orthorhombic Cs2TeSe2 (space group Pmmn) / r²SCAN+rVV10 / formation energy from the elements -1.03 eV per atom
trigonal BiMg2CsH2 (space group P-3m1) / r²SCAN+rVV10 with independent particles and r²SCAN+rVV10's gap, where absorption reaches 1 per μm (remark: by direct transitions alone, 0.15 eV above the indirect gap) / optical absorption edge taken at α = 1 μm⁻¹ 1.85 eV
tetragonal titanium diphosphide (space group P4/nmm) / PBEsol, at 300 K with vibrations / PBEsol volume at 300 K including vibrational effects 13.98 Å^3/atom
rhombohedral ZnAgF3 (space group R-3c) / HSE06 / calculated smallest direct gap 3.95 eV / ρ 5.97 g/cm3 / formation energy with respect to competing phases -3 meV atom⁻¹